First-principles data

- amorphous InGaZnO$_{4}$, H atom (neighbours Zn at 1.82 Å (which has 3 O), In at 1.88 Å (3 O); nearest O at 2.48 and 2.75 Å) at an O vacancy with one H 2.7 Å away (charge 0; as H on metal; the missing O was bonded to 1 In, 1 Ga and 1 Zn; the metals nearest to the vacant site are In at 2.0 Å, Zn at 2.1 Å, Zn at 2.3 Å, Zn at 3.1 Å and In at 3.2 Å): LAK on r²SCAN geometries (remark: not checked against measurements; a learned potential made the glass; the structure isn't a minimum in HSE06; it may ionize in a larger cell; this form is never the stable one in HSE06) isotropic hyperfine constant A$_{iso}$ of ¹H 157 MHz, principal hyperfine parameter A$_{ii}$ of ¹H (smallest in magnitude) 153 MHz, principal ¹H hyperfine coupling constant of intermediate magnitude 156 MHz, ¹H hyperfine interaction along the principal axis of strongest coupling 161 MHz